{"compound": "RhCo₄RuMoTa", "space_group": "Amm2", "method": "MACE-MPA-0 (machine-learned potential)", "bulk modulus [GPa]": 236}